DFT results

- BaCu2O3 (Cmmm), temperature: 300, mass of: Ba, mass: 87.6: Boltzmann equation in r²SCAN+U, with Ba's mass set to 87.6 (remark: without scattering by spins) r2SCAN+U Boltzmann-transport lattice thermal conductivity κ$_{lat}$ at 300 K, averaged over x, y and z, with the mass of one element artificially changed 7.22 W/(m K), κ$_L$ along the highest-κ$_L$ direction with one element's mass modified (BTE, r²SCAN+U, 300 K) 10.10 W/(m K), r2SCAN+U BTE phonon thermal conductivity κ$_{ph}$ in the direction of poorest heat conduction at 300 K, with one element's atomic mass changed 3.76 W/(m K), max/min anisotropy of κ$_{lat}$ at 300 K from the r2SCAN+U phonon BTE with mass substitution on one element 2.68, average κ$_L$ without isotope scattering at 300 K (r2SCAN+U BTE, one element's mass changed) 7.26 W/(m K), κ$_{lat}$(300 K) along the a axis from the BTE with r2SCAN+U force constants and mass substitution on one element 10.10 W/(m K)
- Mo$_2$MgO$_4$ (Fd$\bar{3}$m), temperature: 300, grain: 50, mass of: Mg, mass: 300.0: Boltzmann equation in r²SCAN+U, with Mg's mass set to 300 (remark: without scattering by spins) r2SCAN+U Boltzmann-transport lattice thermal conductivity κ$_{lat}$ at 300 K, averaged over x, y and z, with the mass of one element artificially changed 16.72 W/(m K), κ$_L$ along the highest-κ$_L$ direction with one element's mass modified (BTE, r²SCAN+U, 300 K) 16.72 W/(m K), r2SCAN+U BTE phonon thermal conductivity κ$_{ph}$ in the direction of poorest heat conduction at 300 K, with one element's atomic mass changed 16.72 W/(m K), max/min anisotropy of κ$_{lat}$ at 300 K from the r2SCAN+U phonon BTE with mass substitution on one element 1.00, average κ$_L$ without isotope scattering at 300 K (r2SCAN+U BTE, one element's mass changed) 18.63 W/(m K), κ$_{lat}$(300 K) along the a axis from the BTE with r2SCAN+U force constants and mass substitution on one element 16.72 W/(m K)
- NiBi$_2$O$_6$ (P4$_2$/mnm), temperature: 300, mass of: Bi, mass: 58.7: Boltzmann equation in r²SCAN+U, with Bi's mass set to 58.7 (remark: without scattering by spins) r2SCAN+U Boltzmann-transport lattice thermal conductivity κ$_{lat}$ at 300 K, averaged over x, y and z, with the mass of one element artificially changed 13.60 W/(m K), κ$_L$ along the highest-κ$_L$ direction with one element's mass modified (BTE, r²SCAN+U, 300 K) 15.63 W/(m K), r2SCAN+U BTE phonon thermal conductivity κ$_{ph}$ in the direction of poorest heat conduction at 300 K, with one element's atomic mass changed 12.58 W/(m K), max/min anisotropy of κ$_{lat}$ at 300 K from the r2SCAN+U phonon BTE with mass substitution on one element 1.24, average κ$_L$ without isotope scattering at 300 K (r2SCAN+U BTE, one element's mass changed) 13.72 W/(m K), κ$_{lat}$(300 K) along the a axis from the BTE with r2SCAN+U force constants and mass substitution on one element 12.58 W/(m K)
- VPtO$_3$ (P$\bar{1}$), temperature: 300, mass of: Pt, mass: 58.7: Boltzmann equation in r²SCAN+U, with Pt's mass set to 58.7 (remark: without scattering by spins) r2SCAN+U Boltzmann-transport lattice thermal conductivity κ$_{lat}$ at 300 K, averaged over x, y and z, with the mass of one element artificially changed 9.31 W/(m K), κ$_L$ along the highest-κ$_L$ direction with one element's mass modified (BTE, r²SCAN+U, 300 K) 12.47 W/(m K), r2SCAN+U BTE phonon thermal conductivity κ$_{ph}$ in the direction of poorest heat conduction at 300 K, with one element's atomic mass changed 4.97 W/(m K), max/min anisotropy of κ$_{lat}$ at 300 K from the r2SCAN+U phonon BTE with mass substitution on one element 2.51, average κ$_L$ without isotope scattering at 300 K (r2SCAN+U BTE, one element's mass changed) 9.31 W/(m K), κ$_{lat}$(300 K) along the a axis from the BTE with r2SCAN+U force constants and mass substitution on one element 10.71 W/(m K)
- Mn$_5$As$_3$O$_{12}$Cl (P6$_3$/m), temperature: 300, mass of: Cl, mass: 195.0: Boltzmann equation in r²SCAN+U, with Cl's mass set to 195 (remark: without scattering by spins) r2SCAN+U Boltzmann-transport lattice thermal conductivity κ$_{lat}$ at 300 K, averaged over x, y and z, with the mass of one element artificially changed 2.28 W/(m K), κ$_L$ along the highest-κ$_L$ direction with one element's mass modified (BTE, r²SCAN+U, 300 K) 3.66 W/(m K), r2SCAN+U BTE phonon thermal conductivity κ$_{ph}$ in the direction of poorest heat conduction at 300 K, with one element's atomic mass changed 1.58 W/(m K), max/min anisotropy of κ$_{lat}$ at 300 K from the r2SCAN+U phonon BTE with mass substitution on one element 2.31, average κ$_L$ without isotope scattering at 300 K (r2SCAN+U BTE, one element's mass changed) 2.39 W/(m K), κ$_{lat}$(300 K) along the a axis from the BTE with r2SCAN+U force constants and mass substitution on one element 1.58 W/(m K)